{"formula": "melt-quenched amorphous SnO2–WO3–ZnO (69 mol% SnO2, 16 mol% WO3, 15 mol% ZnO)", "xc": "r²SCAN+rVV10", "remark": "a learned potential made the glass", "electronic dielectric constant": 4.09, "static dielectric constant": 14.0}